Calculated properties

When the (10-11) surface of TaGe2 (P6222) is calculated with DFT (r2SCAN), the surface energy per unit area is 1.44 J m⁻².

When the (111) surface of CuRuO4 (Cmmm) is calculated with DFT (r2SCAN), the surface energy per unit area is 0.86 J m⁻².

When the (1 3 -3) surface of HgMg2Se3 (Cc) is calculated with r2SCAN+rVV10, the surface energy per unit area is 0.52 J m⁻².

We ran DFT (r2SCAN) on the (001) surface of BaMgZn2 (Pnma) and found that its surface energy per unit area is 0.65 J m⁻².